First-principles data

We ran vdW-DF2 on a neutral Mg vacancy (next to 12 Mg) in Mg14NbBi (P-6m2) (48-atom cell, from the pure elements) (remark: doubtful: it includes the strain energy of another functional's geometry) and found that its ΔEf is 0.3 eV. When a V_{Ge} (q = 0) center (next to 1 S and 5 Te) in triclinic Ge6SSeTe4 (P1) (24-atom cell, from the pure elements) is calculated with rev-vdW-DF2 (remark: doubtful: it includes the strain energy of another functional's geometry), the ΔEf is 0.9 eV. We ran HSE06 on a neutral N vacancy (next to 6 Hf) in MgHf3N4 (Pm-3m) (32-atom cell, from the pure elements) (remark: doubtful: it includes the strain energy of another functional's geometry) and found that its ΔEf is 3.7 eV. When a neutral H interstitial in TaW3N4 (Pmm2) (32-atom cell, from the pure elements) is calculated with HSE06 (remark: doubtful: it includes the strain energy of another functional's geometry), the ΔEf is 1.7 eV. When a neutral Y vacancy in YRhPtSi2 (P4/nmm) (40-atom cell, from the pure elements) is calculated with PET-OMat-S (machine-learned potential), the ΔEf is 4.0 eV. We ran HSE06 on a neutral Nb-on-Rh antisite in Nb6RhAu (Pm-3) (32-atom cell, from the pure elements) (remark: doubtful: it includes the strain energy of another functional's geometry) and found that its ΔEf is 1.0 eV. When a neutral As vacancy (site 2 of 7) in In7AlPAs7 (Pmm2) (32-atom cell, from the pure elements) is calculated with PBEsol, the ΔEf is 2.1 eV. We ran r2SCAN on a V_{K} (q = 0) center in monoclinic RbKAuSb (P21/m) (32-atom cell, from the pure elements) and found that its ΔEf is 1.6 eV. We ran r2SCAN on a Mo_{i} (q = 0) center in orthorhombic WTiMo2Se8 (Pmm2) (24-atom cell, from the pure elements) (remark: doubtful: it includes the strain energy of another functional's geometry) and found that its ΔEf is 3.1 eV. When a V_{Po} (q = 0) center in monoclinic Ag2Ga2Se3Po (C2) (32-atom cell, from the pure elements) is calculated with r2SCAN, the ΔEf is 1.5 eV. When a Ta_{Nb} (q = 0) center in monoclinic HfTa4Nb2C7 (C2/m) (28-atom cell, from the pure elements) is calculated with PBEsol, the ΔEf is -0.1 eV. We ran HSE06 on a V_{Ta} (q = 0) center in cubic TaNb6In (Pm-3) (32-atom cell, from the pure elements) (remark: doubtful: it includes the strain energy of another functional's geometry) and found that its ΔEf is 3.9 eV. We ran HSE06 on an Au_{Cs} (q = 0) center in monoclinic CsAgAu2Se2 (C2/m) (36-atom cell, from the pure elements) (remark: doubtful: it includes the strain energy of another functional's geometry) and found that its ΔEf is 3.7 eV. When a neutral Li interstitial in NaAg2AlF6 (R-3) (30-atom cell, from the pure elements) is calculated with PBEsol, the ΔEf is -0.8 eV. When an O_{i} (q = 0) center in monoclinic Pb6S2SeTe3 (C2) (36-atom cell, from the pure elements) is calculated with optB86b-vdW (remark: doubtful: it includes the strain energy of another functional's geometry), the ΔEf is 0.0 eV. When a V_{Ba} (q = 0) center (6-fold site) in orthorhombic Ba2AuCu (Amm2) (24-atom cell, from the pure elements) is calculated with PBEsol, the ΔEf is 1.8 eV.